Simulation summary

With r²SCAN, we obtain for praseodymium manganese cobalt carbide (Pr2MnCoC2) (P42/mcm) (remark: not an altermagnet) a spin polarisation of the current along its most favourable direction of 0.00 %, a largest altermagnetic splitting between spin-up and spin-down bands of 0.00 eV and an average altermagnetic spin splitting of 0.000 eV.
Calculations on erbium iron carbide (ErFeC) (P42/mmc) with r²SCAN (remark: not an altermagnet) yield a spin polarisation of the current along its most favourable direction of 0.00 %, a largest altermagnetic splitting between spin-up and spin-down bands of 0.00 eV and an average altermagnetic spin splitting of 0.000 eV.
Calculations on YCo4Ga8 intermetallic (I4/mmm) with r²SCAN (remark: not an altermagnet, but too close in energy to one to be ranked) yield a spin polarisation of the current along its most favourable direction of 0.00 %, a largest altermagnetic splitting between spin-up and spin-down bands of 0.00 eV and an average altermagnetic spin splitting of 0.000 eV.
Calculations on CrO(OH) (Pmn21) with r2SCAN+U yield a spin polarisation of the current along its most favourable direction of 0.00 %, a largest altermagnetic splitting between spin-up and spin-down bands of 0.00 eV, an average altermagnetic spin splitting of 0.000 eV and a stabilization energy of the best altermagnetic state over the best non-altermagnetic state of -19.1 meV per magnetic atom.